First-principles data

When Na2SrO2 (P-3m1) (ion: Na, by: vacancy, directions: 1) is calculated with r2SCAN (on a learned potential's structures, which DFT didn't relax again where its forces were small, with any size correction from that potential's own relaxations), the migration barrier for Na by vacancies is 0.23 eV.

We ran r2SCAN (on a learned potential's structures, which DFT didn't relax again where its forces were small, with any size correction from that potential's own relaxations) on NaTlO2 (R-3m) and found that its migration barrier for Na by vacancies is 0.86 eV.

We ran r2SCAN (on a learned potential's structures, which DFT didn't relax again where its forces were small, with any size correction from that potential's own relaxations) on Na4WO5 (C2/c) (ion: Na, by: vacancy, directions: 1) and found that its migration barrier for Na by vacancies is 0.63 eV.

When Na2CaCl4 (Pbam) (ion: Na, by: vacancy, directions: 1) is calculated with r2SCAN+rVV10 (on a learned potential's structures, which DFT didn't relax again where its forces were small, with any size correction from that potential's own relaxations), the migration barrier for Na by vacancies is 0.19 eV.

When antifluorite sodium sulfide (Fm-3m) (ion: Na, by: vacancy, directions: 1) is calculated with r2SCAN (on a learned potential's structures, which DFT didn't relax again where its forces were small, with any size correction from that potential's own relaxations), the migration barrier for Na by vacancies is 0.32 eV.